Calculated properties

(11-20)-oriented Nb3WC4 surface [R-3m], 6.3-Å-thick slab / HSE06 / computed band gap: 0.00 eV
(11-20)-oriented BaSrPdAl surface [R3m], 6.6-Å-thick slab / HSE03 / computed band gap: 0.00 eV
(100)-oriented In4GaP4As surface [Imm2], 8.2-Å-thick slab / LDA / computed band gap: 0.99 eV
Ba2AuP [R3m] / HSE06 / computed band gap: 1.37 eV
Ti3NbCo4Si4 [Pm] / HSE06 / computed band gap: 0.00 eV
Zr3PAs [Cmcm] / MS0 / computed band gap: 0.00 eV
(100)-oriented K2Sn3Te5 surface [C2/m], 13.6-Å-thick slab / HSE06 / computed band gap: 0.65 eV
SnPb [I-4m2] / HSE06 / computed band gap: 0.00 eV